First-principles data

formula	space group	case	method	result
Cs2Pb2Cl3Br3	Cm	+0.8% biaxial strain in the (100) plane	LDA	longest Cl–neighbour distance in the first coordination sphere 2.845 Å; out-of-plane strain normal to (100) -0.917 %
Tl$_{2}$Cs$_{2}$Br$_{3}$Cl$_{3}$	Fmm2	-0.8% [010] uniaxial strain	r2SCAN	longest Cl–neighbour distance in the first coordination sphere 2.980 Å; average transverse strain 0.142 %
β-ReCl4	P2/c	-1% uniaxial strain along [001]	PBE+D3(BJ)	longest Cl–neighbour distance in the first coordination sphere 2.465 Å; average transverse strain 0.259 %
K$_{2}$S$_{2}$O$_{4}$ClF	Pm	-3% [100] uniaxial strain	PBEsol	longest Cl–neighbour distance in the first coordination sphere 2.530 Å; average transverse strain 0.773 %